| Crystal | Case | Functional | sum of the atomic-sphere magnetic moments of the departing fragment at 14.1 fs [Bohr magnetons] | sum of the atomic-sphere magnetic moments of the departing fragment at 27.67 fs [Bohr magnetons] | sum of the atomic-sphere magnetic moments of the departing fragment at 41.62 fs [Bohr magnetons] | sum of the atomic-sphere magnetic moments of the departing fragment at 58.37 fs [Bohr magnetons] | sum of the atomic-sphere magnetic moments of the departing fragment at 74.09 fs [Bohr magnetons] | sum of the atomic-sphere magnetic moments of the departing fragment at 94.82 fs [Bohr magnetons] |
|---|---|---|---|---|---|---|---|---|
| reconstructed bare monoclinic HfO2(001) with O then replaced by 2 Br at 0.9 per nm² | recoil ejection of HfBr from the surface, kick along the outward normal to the group HfBr as a whole with ligands that it shared with its neighbours, which has 4 Hf-O and 1 Hf-Br bonds to the surface and whose Hf lies 1.93 Å below the highest atom, 1.06 nm² cell at 0 K, one trajectory after a recoil of 22.05 eV, the departing fragment being the kicked atoms with any ligands that hung on them, less any that have broken away | r2SCAN molecular dynamics | 0.00 | 0.00 | 0.00 | 0.00 | 0.00 | 0.00 |